Simulation summary

1. H-covered Si(001)-2×1, band of the Ge-H stretch of GeH bonded to Ge and two Si (2 modes per cell) at the reacting site after the step H* + H* → H2(g) (with one atom from each of two neighbouring top atoms that aren't dimerised (GeH-H and GeH-H); each site atom also has an outer H), 2.4 nm² cell: DFT-PBEsol (remark: the product may have lower forms) harmonic freq. (intensity-weighted avg.) 2013 1/cm
2. (101) surface of α-cristobalite SiO₂ with 4.9 Q³ silanols/nm², band of the bend of OH bonded to Si (the 2nd highest in wavenumber of 3 such; one mode per cell) at the reacting site after the step O-H* + Si(nPr)(OMe)3 → O-Si(nPr)(OMe)2* + MeOH, 1.6 nm² cell: r2SCAN+rVV10 (remark: such values missed their lab check in r2SCAN+rVV10; the product may have lower forms) ω_harm 1003 1/cm, ω_harm (D in place of H) 773 1/cm